First-principles data

crystal & space group & case & functional & atomic volume [Å³/atom] \\
\hline
Cd3Hg3S2Se4 & P3m1 & - & DFT (PBEsol) & 27.3 \\
HgMg2SeTe2 & P1 & - & r2SCAN meta-GGA & 31.8 \\
BNZr3 & R-3 & - & DFT (PBEsol) & 15.3 \\
InAlCl6 & C2 & +0.5% biaxial strain in the (001) plane & vdW-DF-cx & 25.0 \\
Cd2Se3TeZn2 & Pm & - & PET-OMAD-S (machine-learned potential) & 26.6 \\
MoSe2TaTe2 & P3m1 & - & BEEF-vdW & 25.4 \\
SrCaYAgSe4 & P2/m & - & SevenNet-l3i5 (machine-learned potential) & 26.7 \\
CuGe2PdSr & I-4m2 & at 12 GPa & DFT-LDA & 16.5 \\